Computed values

r2SCAN with HSE06 band edges run on InAl3P4 (space group P-43m), substitutional silicon on the aluminum site (Si(Al)), chemically ordered alloy, growth conditions giving the lowest formation energy, Δμ(Si) = 0 eV, Δμ(Al) = -1.13 eV with respect to elemental Si and Al (remark: not checked against measurements) finished: formation energy with Fermi level at valence band top (charge +1) = -1.11 eV, formation energy with Fermi level at valence band top (charge -1) = 3.88 eV, formation energy with Fermi level in mid gap = 0.09 eV
r2SCAN with HSE06 band edges run on Zn4SeS3 (space group P-43m), P on Se's site, an ordered alloy, in the growth that favours it most, with chemical potentials relative to the elements of -0.4 eV for P and -1.5 eV for Se (remark: an unsure finite-size correction; not checked against measurements) finished: formation energy with Fermi level at valence band top (charge +4) = 1.92 eV
r2SCAN+rVV10 with HSE06 band edges run on stibnite Sb2S3 (space group Pnma), Cl on S's site, on the 4c site with 3 Sb neighbours at a mean 2.75 Å, in the growth that favours it most, with chemical potentials relative to the elements of -1.52 eV for Cl and -0.53 eV for S (remark: not checked against measurements) finished: formation energy with Fermi level at valence band top (charge +1) = -0.86 eV, formation energy with Fermi level at valence band top (charge 0) = 0.88 eV, formation energy with Fermi level at valence band top (charge -1) = 1.99 eV, formation energy with Fermi level in mid gap = 0.05 eV
r2SCAN+rVV10 with HSE06 band edges run on Al4Sb3As (space group P-43m), substitutional gold on the aluminum site (Au(Al)), chemically ordered alloy, growth conditions giving the lowest formation energy, Δμ(Au) = -0.42 eV, Δμ(Al) = -0.48 eV with respect to elemental Au and Al (remark: not converged with the cell's size; not checked against measurements) finished: formation energy with Fermi level at valence band top (charge +1) = 1.99 eV